Simulation summary

At the rev-vdW-DF2 with HSE06 band edges level, a Re atom occupying a Zr lattice site in Pb2ZrTiO6 in R3m (chemical potentials referenced to the elemental phases) (remark: not checked against measurements) shows a defect formation energy at mid-gap of 5.87 eV and an energetically most favorable charge state, Fermi level halfway between VBM and CBM of 3 e.
According to hybrid DFT (HSE06), a Li atom occupying a Hf lattice site in HfZrO4 in Cmmm (chemical potentials referenced to the elemental phases) (remark: a hybrid suits this metal reservoir poorly; not checked against measurements) has a defect formation energy at mid-gap of 6.89 eV, an energetically most favorable charge state, Fermi level halfway between VBM and CBM of -3 e and an E_form at the VBM (q = -3) of 14.93 eV.
At the rev-vdW-DF2 with HSE06 band edges level, a Mg atom occupying an Al lattice site in Al4Sb3As in P-43m (ordered alloy, elemental reference states for all atomic chemical potentials) (remark: not checked against measurements) shows a defect formation energy at mid-gap of 0.20 eV and an energetically most favorable charge state, Fermi level halfway between VBM and CBM of -1 e.
At the hybrid DFT (HSE06) level, a P atom occupying an Al lattice site in GaAlSb2 in P-4m2 (ordered alloy, elemental reference states for all atomic chemical potentials) (remark: not checked against measurements) shows a defect formation energy at mid-gap of 2.28 eV, an energetically most favorable charge state, Fermi level halfway between VBM and CBM of 1 e, an E_form at the VBM (q = +2) of 1.38 eV, an E_form at the VBM (q = +1) of 1.73 eV and an E_form at the VBM (q = 0) of 2.44 eV.
At the rev-vdW-DF2 with HSE06 band edges level, Mn in an interstitial position in monoclinic As2Te3 (chemical potentials referenced to the elemental phases) (remark: a lower state may be missing; not checked against measurements) shows a defect formation energy at mid-gap of 0.37 eV and an energetically most favorable charge state, Fermi level halfway between VBM and CBM of 2 e.
According to hybrid DFT (HSE06), W in an interstitial position in zincblende ZnS (chemical potentials referenced to the elemental phases) (remark: a lower state may be missing; a hybrid suits this metal reservoir poorly; not checked against measurements) has a defect formation energy at mid-gap of 5.72 eV, an energetically most favorable charge state, Fermi level halfway between VBM and CBM of 2 e, an E_form at the VBM (q = +3) of 1.29 eV, an E_form at the VBM (q = +2) of 2.34 eV, an E_form at the VBM (q = +1) of 4.24 eV and an E_form at the VBM (q = 0) of 6.97 eV.
According to rev-vdW-DF2 with HSE06 band edges, interstitial Li in MgAl2O4 spinel in Fd-3m (with the pure elements as reservoirs) (remark: a lower state may be missing; not checked against measurements) has a defect formation energy at mid-gap of 0.38 eV and an energetically most favorable charge state, Fermi level halfway between VBM and CBM of 1 e.
According to rev-vdW-DF2 with HSE06 band edges, Bi on Si's site in ZrSiO4 in I41/amd (with the pure elements as reservoirs) (remark: not converged with the cell's size; not checked against measurements) has a defect formation energy at mid-gap of 8.97 eV and an energetically most favorable charge state, Fermi level halfway between VBM and CBM of -1 e.
According to r²SCAN with HSE06 band edges, a Cr atom occupying an Y lattice site in rhombohedral YOF (chemical potentials referenced to the elemental phases) (remark: not checked against measurements) has a defect formation energy at mid-gap of 5.92 eV and an energetically most favorable charge state, Fermi level halfway between VBM and CBM of 0.00 e.
At the r²SCAN with HSE06 band edges level, a Cd atom occupying a Ca lattice site in alpha-CaF2 (chemical potentials referenced to the elemental phases) (remark: not checked against measurements) shows a defect formation energy at mid-gap of 5.24 eV and an energetically most favorable charge state, Fermi level halfway between VBM and CBM of 0.00 e.
According to rev-vdW-DF2 with HSE06 band edges, interstitial Au in Ga3AlP4 in P-43m (an ordered alloy, with the pure elements as reservoirs) (remark: a lower state may be missing; not checked against measurements) has a defect formation energy at mid-gap of 3.03 eV and an energetically most favorable charge state, Fermi level halfway between VBM and CBM of 1 e.
According to rev-vdW-DF2 with HSE06 band edges, a Br atom occupying an O lattice site in α-BeO (chemical potentials referenced to the elemental phases) (remark: not converged with the cell's size; not checked against measurements) has a defect formation energy at mid-gap of 8.86 eV and an energetically most favorable charge state, Fermi level halfway between VBM and CBM of 1 e.
According to rev-vdW-DF2 with HSE06 band edges, a Re atom occupying a Cd lattice site in cubic CdTe (chemical potentials referenced to the elemental phases) (remark: not checked against measurements) has a defect formation energy at mid-gap of 4.17 eV and an energetically most favorable charge state, Fermi level halfway between VBM and CBM of 1 e.
At the rev-vdW-DF2 with HSE06 band edges level, Ni on Mo's site in 2H-MoTe2 in P63/mmc (with the pure elements as reservoirs) (remark: not checked against measurements) shows a defect formation energy at mid-gap of 1.96 eV and an energetically most favorable charge state, Fermi level halfway between VBM and CBM of 0.00 e.
At the r²SCAN with HSE06 band edges level, Sc on Ti's site in tetragonal PbTiO3 in P4mm (with the pure elements as reservoirs) (remark: not checked against measurements) shows a defect formation energy at mid-gap of -0.06 eV and an energetically most favorable charge state, Fermi level halfway between VBM and CBM of -1 e.
At the hybrid DFT (HSE06) level, an Au atom occupying a Mg lattice site in MgZnO2 in Pmc2_1 (ordered alloy, elemental reference states for all atomic chemical potentials) (remark: not checked against measurements) shows a defect formation energy at mid-gap of 7.73 eV, an energetically most favorable charge state, Fermi level halfway between VBM and CBM of 0.00 e, an E_form at the VBM (q = +1) of 6.58 eV, an E_form at the VBM (q = 0) of 7.73 eV and an E_form at the VBM (q = -1) of 9.80 eV.